Simulation summary

Crystal; Case; Method; Remark; Core-level Ru 3d5/2 binding energy (from the Fermi level, calibrated to one measured line) [eV]; Core-level Ru 3d5/2 binding-energy shift (relative to the substrate's own line) [eV]
Ru(0001) surface with a monolayer of hydrogen adsorbed at fcc hollow sites; "surface Ru atom (bonded to 2 H and 9 Ru, and to Sn of the adsorbate; 0.1 Å above the adsorbate-free surface's top heavy atom) beside reacted Sn(NMe2)4 (split into C6H18N3Sn (on Ru) and C2H7N (with H from the slab, with no bond to the surface)), surface coverage 0.99 nm⁻²"; RPBE ΔSCF on r²SCAN+rVV10 geometries; "its lab check passed, but had no case like this; other products may be lower"; 279.80; -0.20